Simulation summary

| Crystal | System | Functional | Remark | Breaking O-H bond distance at the TS [angstrom] | Magnitude of the imaginary frequency at the transition state in the rigid-slab approximation [cm^-1] | Transition-state net Bader charge of the adsorbate [e] | Zero-point energy correction to the forward activation energy [eV] |
|---|---|---|---|---|---|---|---|
| bond-breaking step that turns adsorbed CHOH into adsorbed HCO plus hydrogen adatom on Hf/N-terminated HfN(100) | - | rev-vdW-DF2 | - | 1.19 | 1177 | -0.76 | -0.11 |
| decomposition of surface-bound CH$_3$OH to surface-bound CH$_3$O and H on Ir(211) with 12.8 coadsorbed F atoms per nm² | 1.09 nm² cell | rev-vdW-DF2 | the barrier may be far too high, as the path may not begin at the reactant's lowest pose | 1.43 | 846 | 0.07 | -0.20 |